{"compound": "hexagonal ordered Hg₀.₅Mg₀.₅Se", "space_group": "P6₃mc, No. 186", "method": "PBEsol", "V/N [Å³ per atom]": 27.6}